crystal  system  functional  P–Zn distance to the 4 nearest Zn neighbors [Å]  P–Zn stretching force constant for the 4 nearest Zn neighbors [eV/Å²]
ZnTe  phosphorus atom occupying a tellurium lattice site (PTe), charge -1  HSE06  2.34  5.9